gaseous ReBr⁻, sextet, anion of: rhenium monobromide by ωB97X-D3(BJ) → Re–Br distance 2.597 Å